DFT results

compound, space group, functional, result
Cr2ZnN, R3m, r²SCAN, quadrupole coupling size (N) 0.291 MHz; highest NQR line (N) 0.269 MHz
Mg₃PdBi, P2₁/m, r²SCAN, quadrupole coupling size (Bi) 411 MHz; highest NQR line (Bi) 67.1 MHz
Cs6ZnCoO5, Cm, r2SCAN+U+rVV10, quadrupole coupling size (Co) 50.4 MHz; highest NQR line (Co) 10.1 MHz
TiMnB, P6̄2m, r²SCAN, quadrupole coupling size (Mn) 22.6 MHz; highest NQR line (Mn) 6.37 MHz
ZrTiCSb, P6̄m2, r²SCAN, quadrupole coupling size (Ti) 6.45 MHz; highest NQR line (Ti) 1.38 MHz; field gradient Vzz (C) 0.17 ×10²¹ V/m²; field gradient's asymmetry (C) 0.00
MnPt9Al2, P4/mmm, r²SCAN, quadrupole coupling size (Al) 0.275 MHz; highest NQR line (Al) 0.083 MHz
LiSrBrCl₂, P2₁/m, r2SCAN+rVV10, quadrupole coupling size (Sr) 11.8 MHz; highest NQR line (Sr) 1.95 MHz; field gradient Vzz (Br) -1.43 ×10²¹ V/m²; field gradient's asymmetry (Br) 0.83; quadrupole coupling size (Br) 10.7 MHz; highest NQR line (Br) 5.93 MHz
Pd2PtZn2, Cmmm, r²SCAN, quadrupole coupling size (Zn) 3.46 MHz; highest NQR line (Zn) 1.02 MHz
TiVCo2, P4/mmm, r²SCAN, quadrupole coupling size (V) 0.323 MHz; highest NQR line (V) 0.069 MHz; field gradient Vzz (Co) -1.80 ×10²¹ V/m²; field gradient's asymmetry (Co) 0.59; quadrupole coupling size (Co) 18.3 MHz; highest NQR line (Co) 3.77 MHz
LaAu₂Ga₂Sn, P3̄m1, r²SCAN, quadrupole coupling size (Ga) 31.2 MHz; highest NQR line (Ga) 15.6 MHz; field gradient Vzz (Sn) -6.03 ×10²¹ V/m²; field gradient's asymmetry (Sn) 0.00
CaLaAg2, P4/mmm, r²SCAN, quadrupole coupling size (La) 34.4 MHz; highest NQR line (La) 7.36 MHz; field gradient Vzz (Ag) -1.62 ×10²¹ V/m²; field gradient's asymmetry (Ag) 0.55
TaNbPtAu, P4mm, r²SCAN, quadrupole coupling size (Nb) 5.95 MHz; highest NQR line (Nb) 0.991 MHz